We ran HSE06 on an Al_{i} center in GaAs (q = +1) and found that its on-site force constant of Al (softest direction) is 7.6 eV/Å², its on-site force constant of Al (intermediate direction) is 7.6 eV/Å² and its on-site force constant of Al (stiffest direction) is 12.6 eV/Å².